{"compound": "CuAu₇Se₈O₂₄", "space_group": "P1", "method": "optB86b-vdW", "net spin moment [μB/atom]": 0.00}